Computed values

compound & space group & theory & g(E$_{F}$) [per eV per atom] \\
\hline
Ni$_{2}$RhW & Pmmn & r2SCAN meta-GGA & 0.90 \\
PdRu$_{4}$Ti$_{5}$ & P4/mmm & r2SCAN meta-GGA & 0.72 \\
CaHgPb & P6$_{3}$/mmc & r2SCAN meta-GGA & 0.31 \\
B$_{2}$SV$_{5}$ & I4/mcm & r2SCAN meta-GGA & 0.50 \\
Hf3Ni7As4 & C2/m & r2SCAN meta-GGA & 0.44 \\
B$_{5}$Ni$_{12}$Si & Immm & r2SCAN meta-GGA & 0.50 \\
Ca$_{11}$Sb$_{9}$Zn & Iba2 & r²SCAN+rVV10 & 0.21 \\
Ga$_{2}$MgPt$_{2}$Zn$_{2}$ & R$\bar{3}$m & r2SCAN meta-GGA & 0.21 \\
As$_{2}$AuSb & R3m & r2SCAN meta-GGA & 0.40 \\
Y$_{3}$Zn & Immm & r2SCAN meta-GGA & 0.96 \\
La3Pt3Zn & Cmcm & r2SCAN meta-GGA & 0.70 \\
Mg2CuAu4 & I4/mmm & r2SCAN meta-GGA & 0.27 \\
Pd$_{6}$Pt$_{2}$Sn & C2/m & r2SCAN meta-GGA & 0.99 \\
Al$_{2}$GaPd$_{2}$ & P$\bar{3}$m1 & r2SCAN meta-GGA & 0.22 \\
Pt4Cu4Au5 & I4/m & r2SCAN meta-GGA & 0.38 \\
KHgZnF6 & P-31c & r2SCAN meta-GGA & 0.49 \\